Simulation summary

* cadmium(II) fluoride (CdF2), two-dimensional (2D) nanosheet, biaxial in-plane strain ε = +2%: PBE electron affinity (EA) 4.87 eV
* ordered InTa0.5Nb0.5P2I2, two-dimensional (2D) nanosheet: PBE (remark: doubtful) electron affinity (EA) 5.16 eV